First-principles data

Q: What does DFT (PBEsol) give for ScGaN2 [C2/m]?
A: The cell volume per atom is 10 A^3/atom.

Task: estimate the r²SCAN+D3(BJ)-ATM result for CdSnZn2Te4 [I-4] (uniaxial strain ε = +1.5% along [001]).
Answer: cell volume per atom 34 A^3/atom